Calculated properties

| compound | space group | case | theory | remark | result |
|---|---|---|---|---|---|
| bilayer MoS2 | - | - | r2SCAN+rVV10 | - | interfacial normal stiffness 74.6 GPa/nm; tangential stiffness 24.4 GPa/nm; vertical gap between the layers' outermost atomic centres 3.12 Å |
| 1L-PtSSe/1L-arsenene | - | - | r2SCAN+rVV10 with HSE06 band edges | this method failed a lab check: barrier for holes | VBM of arsenene relative to PtSSe 0.276 eV |
| stannite-type Ag2ZnSnS4(001) covered by orthorhombic InPO4(011) | - | - | r2SCAN+rVV10 with HSE06 band edges | - | VBM of InPO4 relative to Ag2ZnSnS4 -3.04 eV; CBM of InPO4 relative to Ag2ZnSnS4 0.161 eV |
| hexagonal BaNiO3(10-10) with a face-centered cubic Pt(111) overlayer | - | - | r2SCAN+rVV10 | - | shortest interfacial contact distance 2.19 Å; interface dipole potential 2.84 eV |
| tetragonal Sr3Ti2O7(001) with a cubic LuMg(100) overlayer | - | - | r2SCAN+rVV10 | - | shortest interfacial contact distance 2.02 Å; interface dipole potential 1.99 eV |
| LaPtGe2 | Cmcm | (111) surface | DFT (r2SCAN) | - | surface energy 1.07 J/m² |
| P-62m Pt2Ge(10-10) on P63/mmc Ru(0001) | - | - | r2SCAN+rVV10 | - | W_sep 3.93 J/m²; shortest interfacial contact distance 2.44 Å; Φ(Pt2Ge) − Φ(Ru) -0.0162 eV |
| Pm-3m TmMg(100) on Pnma BaCu2S2(100) | - | - | r2SCAN+rVV10 | this method failed a lab check: work of separation | W_sep 3.13 J/m² |
| Ba3Pt/a-ZrO2 gate stack | - | - | r2SCAN with HSE06 band edges | a learned potential made the glass; doubtful | Schottky barrier height for holes 4.37 eV |
| ErSb/ZnS(001) Schottky junction | - | - | r2SCAN with HSE06 band edges | this method failed a lab check: a barrier's change between two contacts on one III–V crystal; this method failed a lab check: a barrier's change between two nitrides or other such compounds on Si or Ge; 4f levels left out | Schottky barrier height for electrons 0.954 eV; Schottky barrier height for holes 2.40 eV |
| a-HfO1.22N0.52 gate dielectric on 4H-SiC | - | - | r2SCAN with hybrid band edges | a learned potential made the glass; this method failed a lab check: barrier for electrons | electron injection barrier 0.113 eV |
| orthorhombic Si2CN4(100) with a rhombohedral Bi(01-12) overlayer | - | - | r2SCAN+rVV10 | - | shortest interfacial contact distance 2.31 Å; interface dipole potential -1.42 eV |